DFT results

the aqueous cleavage of the Si-C bond of SiF3-CH(SiH3)2 (a cluster model of SiC or SiCO) by water, 3 further explicit waters, in pure water, associative path by ωB97M-V/C-PCM//B3LYP-D4 (remark: this method missed its lab check; the change with temperature is unreliable) => decadic logarithm of the Eyring–Polanyi rate per bond in s⁻¹ at 80 °C in neat water -11.3, decadic logarithm of the Eyring–Polanyi rate per bond in s⁻¹ at 160 °C in neat water -8.4
Ni2Si (dinickel silicide) (space group Pnma), 0.2 at.% excess Si by r2SCAN + transition-state theory with r2SCAN vibrations (remark: this method missed its lab check on diffusion in compounds; a lower path may exist) => Arrhenius activation energy of the c-axis mass-transport diffusion coefficient of Ni (not the tracer coefficient) at 300 °C 1.15 eV, lg D of Ni parallel to c at 100 °C, mass-transport diffusivity rather than tracer diffusivity, D in cm² s⁻¹ -19.5, lg D of Ni parallel to c at 300 °C, mass-transport diffusivity rather than tracer diffusivity, D in cm² s⁻¹ -13.9, lg D of Ni parallel to c at 400 °C, mass-transport diffusivity rather than tracer diffusivity, D in cm² s⁻¹ -12.4, c-axis diffusion prefactor D_0 for net mass transport of Ni (non-tracer) 0.0001 cm²/s, c-axis diffusion activation volume of Ni for net transport, not tracer diffusion 0.37 atomic volumes
a-SiO2 with an OH site density of 4.1 sites/nm², MoCl5 adsorbed on a full inhibitor layer of trimethoxy(phenyl)silane (bound by SiPh(OMe)3 + H* → SiC8H11O2* + CH4O; 2.1 per nm²), 1.45 nm² cell by optB88-vdW//r2SCAN+rVV10 (remark: not checked against measurements; one patch of a glass that a learned potential made; the slab has a lower form) => adsorption energy of the intact molecule, negative when bound -0.86 eV
a-Si3N4 with 4.3 NH2/nm² and 4.3 NH/nm², reaction N-H* + benzaldehyde → N-(benzaldehyde·H)*, 1.16 nm² cell, gas at 10 Pa by transition-state theory on r2SCAN+rVV10 (remark: this method missed its lab check on sticking probabilities; its edge-sharing tetrahedra may be unusually reactive; one patch of a glass that a learned potential made; the slab has a lower form) => Arrhenius activation energy at 250 °C, relative to the adsorbed state 0.98 eV, log10 of the prefactor of the reaction from the adsorbed state in s⁻¹ at 250 °C 9.9, log10 of the forward rate constant from the adsorbed state (s⁻¹) at 250 °C 0.5, log10 of the reverse rate constant in s⁻¹ at 250 °C 1.0, base-10 logarithm of the per-site forward rate in s⁻¹ at 250 °C, assuming no reverse reaction -5.5
gaseous TiF4(NCMe)⁺, doublet, rearranged, cation of: (acetonitrile)tetrafluorotitanium by ωB97X-D3(BJ) => stockholder (Hirshfeld) charge on Ti 0.95 e, lowest Hirshfeld partial charge on any F atom -0.14 e, max. Hirshfeld charge on one F atom 0.04 e, Hirshfeld spin population ρ_spin(Ti) 0.04, lowest Hirshfeld spin population on a single F atom 0.01, maximum Hirshfeld N_α − N_β on one F atom 0.04
Mo (molybdenum) (space group Im-3m), lattice vacancy by DFT-PBEsol (remark: the same calculation in r2SCAN missed its lab check on diffusion in compounds, but not in pure metals) => energy of formation 3.02 eV
CHCHCHCHCHO(a) → CHCHCHCCHO(a) + H(a) on the Ir(111) facet by harmonic transition-state theory on optB88-vdW//rev-vdW-DF2 (remark: the same calculation in rev-vdW-DF2 missed its lab check on barriers) => log10 of the forward rate coefficient in s⁻¹ at 200 °C 8.1, log10 of the forward rate coefficient in s⁻¹ at 300 °C 9.1, log10 of the forward rate coefficient in s⁻¹ at 400 °C 9.8, base-10 logarithm of the per-site reverse rate constant in s⁻¹ at 300 °C and unit coverages 5.7
Ti-site co-doped Ruddlesden-Popper Sr3Ti2O7 (1 Al + 1 Nb per 2-formula-unit cell), lowest arrangement found, stress-free, space group Amm2, the ideal Ruddlesden-Popper cell's axes a ≤ b by PBEsol on r2SCAN+rVV10 geometries (remark: not checked against measurements) => avg. O Born effective charge (BEC, aa component) -2.79 e, mean Born charge of oxygen in the b direction -2.79 e, average Born effective charge of O along the c axis -2.63 e
B/Cu(111) adlayer system with atomic B, 0.9 nm² cell by rev-vdW-DF2 (remark: lies above a mixture of thinner and denser layers in rev-vdW-DF2) => work function for an areal density of 4.4 adsorbates per nm² 5.16 eV, adsorbate Bader charge, averaged over the adlayer, at 4.4 adsorbates/nm² -0.16 e, work function for an areal density of 6.7 adsorbates per nm² 5.49 eV, adsorbate Bader charge, averaged over the adlayer, at 6.7 adsorbates/nm² -0.07 e, work function for an areal density of 8.9 adsorbates per nm² 5.40 eV, adsorbate Bader charge, averaged over the adlayer, at 8.9 adsorbates/nm² -0.09 e
InGaZnO4 (amorphous, low density, 5.24 g/cm³), Ga atom (bonded to 3 O and 1 H; to 4 O without the defect; 1.85 Å from the defect) at an O vacancy holding two H (charge 0; as two H on metals; the missing O was bonded to 2 Ga and 1 Zn; nearest metals Ga at 1.7 Å, Ga at 1.9 Å, Zn at 3.4 Å, In at 3.9 Å and Ga at 4.1 Å) by DFT (r2SCAN) (remark: such values missed their lab check; a learned potential made the glass) => ⁷¹Ga quadrupole coupling C_Q (eQV_zz/h) 33.4 MHz, EFG tensor asymmetry 0.30
clean (0001) surface of ruthenium, reaction [C4H10O3P]H* + HfCl4 → [C4H10O3P]HfCl3* + HCl at a full inhibitor layer of butylphosphonic acid (bound by BuPO3H2 → PC4H10O3* + ½ H2; 5.7 per nm²), 1.57 nm² cell, gas at 10 Pa by transition-state theory on optB88-vdW//r2SCAN+rVV10 (remark: not checked against measurements; a chelated product may be lower; a higher saddle may lie on the way; an unconfirmed saddle; the reference layer relaxed to a lower form; the separated products may be too high; with estimated vibrations) => base-10 logarithm of the per-site net rate in s⁻¹ at 150 °C, assuming no competing reactions -14.8, base-10 logarithm of the per-site net rate in s⁻¹ at 250 °C, assuming no competing reactions -11.6, base-10 logarithm of the per-site net rate in s⁻¹ at 350 °C, assuming no competing reactions -9.4
the gas-phase dissociative ionization e⁻ + AlF3(CO) → AlF2(CO)⁺ + F + 2 e⁻ by B2GP-PLYP-D3(BJ)//ωB97X-D3(BJ) (remark: not checked against measurements) => 0 K thermochemical threshold energy 14.20 eV
Mo-substitutional Si in freestanding ML 2H-MoSe2 by r2SCAN+rVV10+SOC (remark: such values missed their lab check) => (-2/-1) double acceptor level above the valence band 1.65 eV, (-2/-1) double acceptor level below the conduction band -0.19 eV, (-1/-2) charge transition level relative to the vacuum level -3.83 eV
gas-phase ion-pair formation e⁻ + SeH(OEt) → SeH⁻ + OEt⁺ (rearranged) + e⁻ by CCSD(T)//ωB97X-D3(BJ) (remark: not checked against measurements) => 0 K thermochemical threshold energy 6.39 eV
N vacancy near the interface of Si3N4 on the polar faces of GaN, 5.3 Å into the amorphous Si3N4 from interface 2, the N face, (000-1), of GaN against Si3N4, at a site bonded to 3 Si by hybrid DFT (HSE06) (remark: one site in one model; the defect moves or rebonds away from this site) => net magnetic moment (spin only) in charge state +1 0.00 μ_B, d_min(Si–Si) across the vacancy, q = +1 2.38 Å
half-Heusler magnesium silver antimonide by DFT-PBEsol (remark: without dispersion, so weakly bound layers or chains may lie too far apart) => cell parameter a 6.474 Å
polar orthorhombic ZrO2 (space group 29) with cation-site Nd at 12.5% and compensating O vacancies on 3.12% of the O sublattice, stress-free, one quasi-random Zr28Nd4O62 cell by hybrid DFT (HSE06) (remark: not checked against measurements; the polar phase is strongly distorted) => one third of the trace of the optical dielectric tensor 4.57
AlH2(hexafluoroacetylacetonato) on the (111) surface of rhodium, hfac: hexafluoroacetylacetonate by rev-vdW-DF2 (remark: some starts fell apart, so it may be short-lived) => longest intra-adsorbate O-C bond length 1.41 Å, length of the longest C-C bond within the adsorbed species 1.53 Å, longest intra-adsorbate C-F bond length 1.36 Å
tetragonal (P42/nmc) HfO2 with Y on 6.25% of the cation sites, Ti on 3.12% of the cation sites and compensating vacancies on 1.56% of the O sites, stress-free, one quasi-random Hf29Y2TiO63 cell by DFT-PBEsol (remark: not checked against measurements) => one third of the trace of the optical dielectric tensor 5.15
monoclinic zirconia, Os incorporated on the Zr sublattice, net spin 1 μB at charge +3 and 2 μB at charge +2 by DFT (r2SCAN) (remark: such energies were too low in their lab check) => vertical emission energy for radiative electron capture at charge state +3 3.18 eV
gaseous AlMe2(OtBu), name: (tert-butoxo)dimethylaluminium by ωB97M-V without VV10//ωB97X-D3(BJ) => electric dipole moment 0.88 D
aqueous reaction of H2SO4 with Si(NH2)2F–NHSiH3 (a molecular model of silicon nitride) to cleave the Si–N linkage, 3 further explicit waters, etchant at 1 mol/L, its parts already together, a second alternative to the lowest path found, associative path by ωB97M-V/SMD//B3LYP-D4 (remark: this method missed its lab check; the vibrations don't confirm a saddle; ωB97M-V's Si-N barriers are far below those from measured etch rates) => Δ‡G at 25 °C (greatest increase from the reactants or any preceding local minimum) 36.6 kJ mol⁻¹
C-doped rutile TiO2 (1 C replacing Ti in 8 formula units), stress-free, space group Cm, the ideal rutile cell's axes a ≤ b by DFT-PBEsol (remark: not checked against measurements) => a-axis lattice constant 4.623 Å, cell parameter along the b axis 4.688 Å, length of lattice vector c 2.917 Å, cell volume divided by the number of formula units 31.60 Å3, maximum deviation from 90° of the angles between lattice vectors 1.4 °
amorphous-phase Ru65O35, melt-quenched, atoms at rest by r2SCAN + Kubo-Greenwood on PBEsol geometries (remark: this method missed its lab check on glasses; not fully relaxed; a learned potential made the glass) => residual (temperature-independent) part of the resistivity 172 micro-ohm cm
θ-copper dialuminide (space group I4/mcm), Pd incorporated on the Al sublattice by DFT-PBEsol (remark: not checked against measurements) => P_min, lowest principal value of the elastic dipole tensor P_ij (P > 0 for expansion) -5.8 eV, P_2, elastic dipole tensor eigenvalue with P_1 ≤ P_2 ≤ P_3 (positive for expansion) -1.7 eV, elastic dipole tensor, max. principal value (> 0 for expansion) 1.1 eV
fluorinated bixbyite Y2O3(111), with 3.1 bridging F per nm², etch step HBr(g) → Br (on 3 Y) + H (on 1 O) (HBr splitting its H-Br bond, starting over Y and O), 1.94 nm² cell by r2SCAN+rVV10 (remark: not checked against measurements; no saddle was found) => energy barrier measured from the path's initial state 0.00 eV
the aqueous cleavage of the Si-O bond of Si(OSiH3)3-OSiH3 (a cluster model of SiO2) by HF with H3O⁺, 3 further explicit waters, etchant at 1 mol/L, its parts already together, associative path by LC-ωPBE-D3(BJ)/SMD//B3LYP-D4 (remark: this method missed its lab check) => Δ‡G at 25 °C (greatest increase from the reactants or any preceding local minimum) 78.0 kJ mol⁻¹, log10(k_Eyring/s⁻¹) per bond at 25 °C with 1 mol/L pre-associated etchant -0.9
the gas-phase protolysis Ni(CH2CHCH2)2 + HCOOH → Ni(CH2CHCH2)(HCOO) + CH3CHCH2 by ωB97M-V//ωB97X-D3(BJ) => Eckart tunnelling correction κ for the highest-energy TS at 100 °C 2.9, Eckart tunnelling correction κ for the highest-energy TS at 200 °C 1.9, Eckart tunnelling correction κ for the highest-energy TS at 300 °C 1.5, Eckart tunnelling correction κ for the highest-energy TS at 400 °C 1.4
2H-tungsten diselenide, Ru incorporated on the W sublattice by hybrid DFT (HSE06) (remark: a lower state may be missing) => lowest stable charge state -1 e
amorphous phase of In-Ga-Zn-O with 4:2:3 cation stoichiometry, O atom (bonded to 2 Ga and 2 Zn at 1.91 to 2.04 Å), defect-free, quenched sample 5 by r2SCAN with semicore states (remark: such values missed their lab check; a learned potential made the glass) => ¹⁷O quadrupolar coupling constant C_Q -2.31 MHz
a-TiO2 with an OH site density of 4.1 sites/nm², TiCl4 adsorbed on a full inhibitor layer of bis(dimethylamino)dimethylsilane (bound by SiMe2(NMe2)2 + H* → SiC4H12N* + C2H7N; 2.0 per nm²), 1.46 nm² cell by optB88-vdW//r2SCAN+rVV10 (remark: not checked against measurements; one patch of a glass that a learned potential made) => adsorption energy of the intact molecule, negative when bound -0.74 eV
C54-titanium disilicide, Ga incorporated on the Ti sublattice neighboring a Ti-site vacancy, in the lowest form on its migration path by RPBE (remark: not checked against measurements) => P_min, lowest principal value of the elastic dipole tensor P_ij (P > 0 for expansion) -5.0 eV, P_2, elastic dipole tensor eigenvalue with P_1 ≤ P_2 ≤ P_3 (positive for expansion) 1.8 eV, elastic dipole tensor, max. principal value (> 0 for expansion) 4.8 eV